We ran SCAN+rVV10 on AsCsH2 (010) (#8) (film thickness 8.9 Å) (remark: doubtful: it includes the strain energy of another functional's geometry) and found that its surface energy per unit area is 0.2 J/m2.
When Ge substituting for Si in CaNi3Si2 (P6/mmm) (1 in 12) is calculated with DFT (PBEsol), the energy of substitution is 0.5 eV.
When MoPd3 (100) (#139) (film thickness 7.7 Å) is calculated with r2SCAN meta-GGA, the D(E) averaged from about 0.2 eV below to about 0.2 eV above EF is 0.939 states/eV per atom.
We ran SOGGA on AlRu2Sc3 (110) (#123) (film thickness 9.1 Å) and found that its WF is 4.0 eV.